Simulation summary

MoMnSe₄ (space group C2/m), keeping the CrMnSe₄ lattice / PBEsol+DMFT / largest long-lived d-shell local moment in the paramagnetic state: 3.104 μ_B / largest instantaneous d-electron local moment: 3.361 μ_B